Simulation summary

- cubic tungsten mononitride (WN) (Pm-3m), isolated Cu impurity: r2SCAN Cu solution enthalpy 2.54 eV, solution enthalpy ΔH_sol of Cu at the solid solubility limit 2.54 eV, relaxation volume of the Cu solute 6.3 Å^3, change in heat of solution ΔH_sol on going from the elemental reference to saturation 0.00 eV
- YMn2Si2 (I4/mmm), (103) surface: r2SCAN (remark: on (103), next to Mn) DFT-r2SCAN reaction barrier for NH3 dissociation starting from the free molecule and clean surface 0.46 eV, r2SCAN E_act for NH3_ads dissociation 1.42 eV, E_TS for NH3 dissociation in r2SCAN 0.46 eV
- monoclinic Cu3HfO4 (C2/m): r2SCAN max. atomic moment 0.60 μB, μ_0M 0.00 T, energy change from FM to the most stable non-FM ordering -11 meV per magnetic atom
- rhombohedral Hf6Pd2CuAl3 (R-3m): r2SCAN crystallographic density D_x 10.98 g/cm3, ΔE vs. competing phases 58 meV per atom, E_coh 5.56 eV atom⁻¹, density of states at the Fermi level 0.97 per eV per atom
- orthorhombic Ru5ZnAl7 (Cmmm): r2SCAN average vacancy-set energy 0.71 eV
- tetragonal Na2HgSiS4 (I-4): r2SCAN crystallographic density D_x 3.44 g/cm3, ΔE vs. competing phases 27 meV per atom, E_coh 3.32 eV atom⁻¹
- ZrSi2-type titanium digermanide(111) surface: r2SCAN γ_surf 1.15 J m⁻²
- monoclinic NaGdI4 (P2/m): HSE06 magnetic moment per atom 0.00 Bohr magnetons per atom
- monoclinic Ga6GeIO13F3 (Cm): optB86b-vdW formation enthalpy -1.71 eV atom⁻¹
- TmCu3I3Cl3 (P-31m), (10-11) surface: r2SCAN γ_surf 0.18 J m⁻²
- trigonal RhTc2O6 (P-31m): r2SCAN ΔE vs. competing phases 47 meV per atom, density of states at the Fermi level 0.41 per eV per atom
- ZnIn2GeN4 (I-4): the study of doping limits (r²SCAN, against HSE06's band edges) VBM-referenced Fermi energy at the hole-doping limit 1.24 eV, n-type doping limit below the conduction band minimum -1.33 eV
- PdAl5F18 (P-1): r2SCAN formation enthalpy -3.44 eV atom⁻¹
- cubic Ti13O15 (Pm-3n): r2SCAN magnetic moment per atom 0.00 Bohr magnetons per atom
- cubic Ta3Os (Pm-3n): r2SCAN magnetic moment per atom 0.00 Bohr magnetons per atom
- rhombohedral CsPt2Se3 (R-3m): HSE06 calculated bandgap energy 1.78 eV
- hexagonal KXe34Cl(0001) surface (P-6m2): r²SCAN+rVV10 (remark: perhaps lowered by a distortion) γ_surf 0.10 J m⁻²
- Bi2Ti2O7 (Ima2): r2SCAN incompressibility 119 GPa
- orthorhombic indium(III) phosphate (InPO4) (Pnma): HSE06 calculated bandgap energy 5.17 eV; vs experiment: InPO4 (orthorhombic, Cmcm): band gap = 4.5 eV
- SnMoO4F2 (P-1), (001) surface: r²SCAN+rVV10 E_vac − E_VBM (semilocal DFT) 9.77 eV, depth of the conduction band minimum below the vacuum level in semilocal DFT 6.21 eV
- orthorhombic Ba4La2Fe3GaO12F2 (Pmma): r²SCAN+U volume per atom 14.2 Å^3/atom
- triclinic Sr4La5In5Ta2O24 (P-1): r2SCAN volume per atom 14.2 Å^3/atom
- rhombohedral CaNi4O8 (R-3m): r²SCAN+U+rVV10 formation enthalpy -1.24 eV atom⁻¹
- orthorhombic BaNiAs2 (Cmcm): r2SCAN crystallographic density D_x 6.64 g/cm3, ΔE vs. competing phases 33 meV per atom, E_coh 3.91 eV atom⁻¹, density of states at the Fermi level 0.36 per eV per atom
- AgCu3I4 (P-43m), (100) surface: r2SCAN γ_surf 0.15 J m⁻²
- orthorhombic Ni2CuAl3 (Cmmm): r2SCAN incompressibility 163 GPa
- ZrFeSn (F-43m): r2SCAN crystallographic density D_x 7.15 g/cm3, ΔE vs. competing phases 183 meV per atom, E_coh 4.73 eV atom⁻¹, density of states at the Fermi level 0.29 per eV per atom
- GeAsS3F (C2/m): r²SCAN+rVV10 incompressibility 19 GPa
- tetragonal ZrGe7O16 (I-4): HSE06 crystallographic density D_x 3.30 g/cm3, ΔE vs. competing phases 57 meV per atom
- orthorhombic Co5Si3 (Pbam): r2SCAN crystallographic density D_x 7.58 g/cm3, ΔE vs. competing phases 6 meV per atom, E_coh 5.04 eV atom⁻¹, density of states at the Fermi level 0.35 per eV per atom
- FeB-type lanthanum monosilicide: a learned potential, on slabs that it relaxed and DFT didn't area-weighted surface energy of the Wulff shape (MLIP-relaxed slabs, no DFT relaxation) 1.18 J m⁻², relative area of the predominant {hkl} family on the equilibrium crystal shape (ECS), from MLIP-optimized slabs without DFT reoptimization 24 %, equilibrium crystal shape (ECS) flatness (slabs relaxed by ML potential, not DFT) 1.13, Wulff shape elongation (MLIP-relaxed slabs, no DFT relaxation) 1.05, sphericity of the equilibrium crystal shape from slabs relaxed with a machine-learning potential rather than DFT 0.95
- trigonal BiAlGeO6 (P312): r²SCAN+rVV10 volume per atom 10.3 Å^3/atom